r²SCAN+U run on Al3CrO6 (Pc, #7) finished: vibrational free energy at 50 K = 89 meV per atom, vibrational free energy at 100 K = 89 meV per atom, vibrational free energy at 200 K = 86 meV per atom, vibrational free energy at 298 K = 77 meV per atom, vibrational free energy at 600 K = 20 meV per atom, vibrational free energy at 1000 K = -109 meV per atom
r2SCAN run on GaAl2As3 (Cc, #9) finished: static relative permittivity = 11.2
r²SCAN + SOC run on Ca2ScSbO6 (P21/c), holes finished: 900 K Seebeck coefficient when doped to 1e+18 carriers per cubic centimeter = 898 μV K⁻¹, 900 K Seebeck coefficient when doped to 1e+19 carriers per cubic centimeter = 700 μV K⁻¹, 900 K Seebeck coefficient when doped to 1e+20 carriers per cubic centimeter = 501 μV K⁻¹, 900 K Seebeck coefficient when doped to 1e+21 carriers per cubic centimeter = 304 μV K⁻¹
r²SCAN+rVV10 run on lutetium(III) selenide (Fddd, #70), temp. 600 K finished: a-axis κph within one 100 nm crystallite = 1.1 W/(m·K), single-grain lattice thermal conductivity κl (b axis, 100 nm grain) = 1.1 W/(m·K), c-axis lattice thermal conductivity of a single 100 nm grain = 1.1 W/(m·K)
r2SCAN run on NdScGe (I4/mmm, #139) finished: largest phonon frequency in the Brillouin zone = 262 1/cm, phonon band centre = 137 1/cm, Debye temperature from the mean phonon frequency = 263 K, largest phonon DOS gap = 0 1/cm, zero-point energy (ZPE) = 25.5 meV per atom, specific isochoric heat capacity cv at T = 298 K = 0.275 J/g·K
r²SCAN+U run on FeGaF6 (R-3) (remark: without LO-TO splitting) finished: highest-frequency Γ mode without LO–TO splitting = 649 1/cm
r2SCAN run on SmPd2Ge2 (I4/mmm) finished: average phonon frequency of the Sm atoms = 90 1/cm, average phonon frequency of the Pd atoms = 115 1/cm, average phonon frequency of the Ge atoms = 172 1/cm
r2SCAN run on ordered Mg0.25Zn0.75O (Cm, #8) finished: hole effective mass in the Fröhlich model = 2.1 m₀, electron effective mass in the Fröhlich model = 0.25 m₀